Crystal	Space group	Functional	Result
Cl3GaNa	#14	r2SCAN+rVV10	energy of formation -1.64 eV/atom
Ba4Fe5O15Sr	#123	r2SCAN+U	volume 12.2 Å³/atom
AgO	#131	r2SCAN	interband ε2 (3 eV) 10; interband ε2 (5 eV) 4.5
Rb4SrNp3O12	Im-3m	r2SCAN	nearest neighbours (Np–O) 1.91 Å; nearest neighbours (Sr–O) 2.45 Å; nearest neighbours (Rb–O) 3.08 Å